| crystal | system | method | remark | result |
|---|---|---|---|---|
| a-InGaZnO (In:Ga:Zn = 2:1:3) | O atom (bonded to 3 In and 1 Ga; 3.97 Å from the defect) at an O vacancy holding one H (charge +1; as H on metal; the missing O was bonded to 2 In and 1 Zn; nearest metals Zn at 1.8 Å, In at 2.0 Å, In at 2.3 Å, In at 3.3 Å and Zn at 3.5 Å) | r2SCAN | such values missed their lab check; a learned potential made the glass | C_Q (e²qQ/h) of ¹⁷O 2.65 MHz; electric field gradient asymmetry parameter 0.50 |
| amorphous gallium zinc oxide with an atomic Ga:Zn ratio of 2:1 | O atom (bonded to 3 Ga; 2.92 Å from the defect) at interstitial H (charge -1; as a hydroxyl; nearest metals Ga at 2.4 Å, Ga at 2.4 Å, Ga at 2.5 Å, Ga at 2.5 Å and Ga at 2.6 Å) | LAK on r2SCAN geometries | such values missed their lab check; a learned potential made the glass; metals trap two of the electrons, and in HSE06 such forms are almost never as stable as charge +1 | C_Q (e²qQ/h) of ¹⁷O 3.62 MHz |
| a-InGaZnO (In:Ga:Zn = 2:1:1) | O atom (bonded to 4 In at 2.07 to 2.29 Å), defect-free, quenched sample 5 | r2SCAN | such values missed their lab check; a learned potential made the glass; the sign means little, as η is near 1 | C_Q (e²qQ/h) of ¹⁷O -1.66 MHz; electric field gradient asymmetry parameter 0.94 |
| low-density a-InGaZnO4 model with ρ = 5.53 g·cm⁻³ | O atom (bonded to 2 In, 1 Ga and 1 Zn; 3.73 Å from the defect) at interstitial H (charge -1; as a hydroxyl; nearest metals In at 2.5 Å, Ga at 2.6 Å, In at 2.8 Å, In at 2.8 Å and Zn at 2.9 Å) | r2SCAN | such values missed their lab check; a learned potential made the glass; it may ionize in a larger cell; metals trap two of the electrons, and in HSE06 such forms are almost never as stable as charge +1 | C_Q (e²qQ/h) of ¹⁷O 4.77 MHz; electric field gradient asymmetry parameter 0.68 |
| a-InGaZnO (In:Ga:Zn = 1:3:6) | O atom (bonded to 1 Ga and 2 Zn; 3.73 Å from the defect) at interstitial H (charge -1; as a hydroxyl; nearest metals Zn at 2.5 Å, Zn at 2.5 Å, Zn at 2.6 Å, Zn at 2.8 Å and Zn at 3.0 Å) | r2SCAN | such values missed their lab check; a learned potential made the glass; it may ionize in a larger cell; metals trap two of the electrons, and in HSE06 such forms are almost never as stable as charge +1 | C_Q (e²qQ/h) of ¹⁷O 5.29 MHz; electric field gradient asymmetry parameter 0.12 |
| a-InGaZnO (In:Ga:Zn = 4:2:3) | O atom (bonded to 2 In, 1 Ga and 1 Zn; 3.91 Å from the defect) at an O vacancy (charge 0; the missing O was bonded to 2 In and 1 Ga; nearest metals Ga at 1.6 Å, In at 1.8 Å, In at 1.9 Å, In at 3.1 Å and Ga at 3.3 Å) | LAK on r2SCAN geometries | such values missed their lab check; a learned potential made the glass | C_Q (e²qQ/h) of ¹⁷O 2.21 MHz |
| a-InGaZnO (In:Ga:Zn = 2:2:1) | O atom (bonded to 3 In and 1 Ga; 4.00 Å from the defect) at interstitial H (charge -1; as a hydroxyl; nearest metals Ga at 2.4 Å, In at 2.4 Å, Zn at 2.5 Å, Zn at 2.7 Å and In at 3.1 Å) | LAK on r2SCAN geometries | such values missed their lab check; a learned potential made the glass; metals trap two of the electrons, and in HSE06 such forms are almost never as stable as charge +1; includes a lasting rearrangement of the glass | C_Q (e²qQ/h) of ¹⁷O -2.75 MHz |
| amorphous indium gallium oxide with an atomic In:Ga ratio of 3:1 | O atom (bonded to 3 In and 1 Ga at 1.87 to 2.30 Å), defect-free, quenched sample 3 | r2SCAN | such values missed their lab check; a learned potential made the glass | C_Q (e²qQ/h) of ¹⁷O -2.47 MHz; electric field gradient asymmetry parameter 0.68 |
| a-InGaZnO (In:Ga:Zn = 5:1:3) | O atom (bonded to 2 In, 1 Ga and 1 Zn at 1.87 to 2.51 Å), defect-free, quenched sample 3 | HSE06 on r2SCAN geometries | such values missed their lab check; a learned potential made the glass | C_Q (e²qQ/h) of ¹⁷O -2.93 MHz |
| a-InGaZnO (In:Ga:Zn = 1:1:4) | O atom (bonded to 1 In and 2 Zn at 1.86 to 2.08 Å), defect-free, quenched sample 4 | r2SCAN with semicore states | such values missed their lab check; a learned potential made the glass | C_Q (e²qQ/h) of ¹⁷O 4.74 MHz |
| amorphous In-Ga-Zn oxide (In:Ga:Zn = 3:2:1) | O atom (bonded to 2 Ga and 1 Zn at 1.84 to 1.89 Å), defect-free, quenched sample 2 | r2SCAN with semicore states | such values missed their lab check; a learned potential made the glass | C_Q (e²qQ/h) of ¹⁷O 4.89 MHz |
| amorphous indium gallium oxide with an atomic In:Ga ratio of 1:1 | O atom (bonded to 1 In and 2 Ga at 1.82 to 2.11 Å), defect-free, quenched sample 1 | LAK on r2SCAN geometries | such values missed their lab check; a learned potential made the glass | C_Q (e²qQ/h) of ¹⁷O 5.92 MHz |
| amorphous indium zinc oxide with an atomic In:Zn ratio of 2:1 | O atom (bonded to 2 In and 1 Zn at 1.95 to 2.16 Å), defect-free, quenched sample 1 | LAK on r2SCAN geometries | such values missed their lab check; a learned potential made the glass | C_Q (e²qQ/h) of ¹⁷O 4.74 MHz |
| amorphous In-Ga-Zn oxide (In:Ga:Zn = 1:1:2) | O atom (neighbours Ga at 1.89 Å (which has 4 O), Zn at 1.97 Å (5 O), Zn at 2.06 Å (4 O), In at 2.63 Å (6 O); 2.02 Å from the defect) at an O vacancy (charge +2; the missing O was bonded to 2 In and 2 Zn; nearest metals Zn at 2.0 Å, In at 2.4 Å, In at 2.4 Å, Zn at 3.0 Å and Ga at 3.4 Å) | LAK on r2SCAN geometries | such values missed their lab check; a learned potential made the glass; includes a lasting rearrangement of the glass | C_Q (e²qQ/h) of ¹⁷O -3.45 MHz; electric field gradient asymmetry parameter 0.43 |
| amorphous In2O3 | O atom (bonded to 3 In; 2.65 Å from the defect) at interstitial H (charge +1; as a hydroxyl; nearest metals In at 2.7 Å, In at 2.7 Å, In at 2.7 Å, In at 2.8 Å and In at 2.9 Å) | HSE06 on r2SCAN geometries | such values missed their lab check; a learned potential made the glass | C_Q (e²qQ/h) of ¹⁷O 5.30 MHz |
| amorphous gallium zinc oxide with an atomic Ga:Zn ratio of 1:1 | O atom (bonded to 1 Ga and 3 Zn; 3.24 Å from the defect) at an O vacancy holding one H (charge +1; as H on metal; the missing O was bonded to 2 Ga and 2 Zn; nearest metals Zn at 1.8 Å, Zn at 2.0 Å, Ga at 2.5 Å, Zn at 3.0 Å and Ga at 3.0 Å) | r2SCAN | such values missed their lab check; a learned potential made the glass | C_Q (e²qQ/h) of ¹⁷O 1.75 MHz; electric field gradient asymmetry parameter 0.56 |